{"formula": "H migration along the Σ9 (114)[1-10] symmetric tilt GB of bcc W", "xc": "GGA-PBEsol", "remark": "the same calculation in r2SCAN missed its lab check", "segregation energy from its most stable site in bulk W (negative if bound) [eV]": -1.12}